Calculated properties

When Hf on La's site in hexagonal La2O3 (P-3m1) (net spin 1 μB at charge 0 and 0 μB at charge -1, in a metastable form at charge 0) is calculated with r2SCAN meta-GGA (remark: one charge is never the lowest (negative U); this method missed its lab check), the acceptor level (0/1-) above Ev is 4.08 eV and the acceptor level (0/1-) below Ec is 0.14 eV.